H7 P3 Si4 in R3
functional: r2SCAN
formation energy per atom: -0.05 eV per atom